VGa2O4 (Imma) / PBEsol+DMFT / maximum PM-phase persistent d-shell moment: 2.897 μB / largest instantaneous d-shell moment m$_{inst}$: 2.983 μB
trigonal Ti$_{2}$HfBa$_{3}$O$_{9}$ (P$\bar{3}$m1), vanadium-on-Ti substitution, 1/4 substitution / PBEsol+DMFT / maximum PM-phase persistent d-shell moment: 0.959 μB / largest instantaneous d-shell moment m$_{inst}$: 1.542 μB
Sr4Ti2MoRuO12 (I4/mmm) / PBEsol+DMFT / maximum PM-phase persistent d-shell moment: 0.064 μB / largest instantaneous d-shell moment m$_{inst}$: 1.567 μB
triclinic AgCr$_{3}$O$_{8}$ (P$\bar{1}$) / PBEsol+DMFT / maximum PM-phase persistent d-shell moment: 2.798 μB / largest instantaneous d-shell moment m$_{inst}$: 2.990 μB
AgCu2GaS4 (I-42m), Sn substituting for Ga, 1 in 4 / PBEsol+DMFT / maximum PM-phase persistent d-shell moment: 0.027 μB / largest instantaneous d-shell moment m$_{inst}$: 0.437 μB
full-Heusler GaCo$_{2}$Hf / PBEsol+DMFT / maximum PM-phase persistent d-shell moment: 0.396 μB / largest instantaneous d-shell moment m$_{inst}$: 1.435 μB
Pd2CuAl (I4/mmm), Fe substituting for Pd, 10% Fe / PBEsol+DMFT / maximum PM-phase persistent d-shell moment: 2.121 μB / largest instantaneous d-shell moment m$_{inst}$: 2.466 μB
trigonal In$_{2}$V$_{4}$CN(10$\bar{1}$0) slab (P$\bar{3}$m1), 10.3 Å thin film / PBEsol+DMFT / maximum PM-phase persistent d-shell moment: 0.823 μB / largest instantaneous d-shell moment m$_{inst}$: 2.060 μB / quasiparticle mass enhancement: 1.471
trigonal Cu$_{2}$Ag$_{5}$Co$_{7}$ (P3m1), Cd-on-Cu substitution (site 2 of 2), dopant: Cd, 16.7% / PBEsol+DMFT / maximum PM-phase persistent d-shell moment: 1.462 μB / largest instantaneous d-shell moment m$_{inst}$: 1.806 μB
AlRhFeHf, (110)-oriented slab, roughly 9 angstroms thick / PBEsol+DMFT / maximum PM-phase persistent d-shell moment: 1.023 μB / largest instantaneous d-shell moment m$_{inst}$: 1.969 μB / quasiparticle mass enhancement: 1.720
cubic GaNiRuMn (F$\bar{4}$3m), neutral Ru on the Ga site, supercell of 32 atoms / PBEsol+DMFT / maximum PM-phase persistent d-shell moment: 3.466 μB / largest instantaneous d-shell moment m$_{inst}$: 3.653 μB
Sc4RhCo2Zn (R-3m), Pt substituting for Rh, 1 in 4 / PBEsol+DMFT / maximum PM-phase persistent d-shell moment: 0.344 μB / largest instantaneous d-shell moment m$_{inst}$: 1.472 μB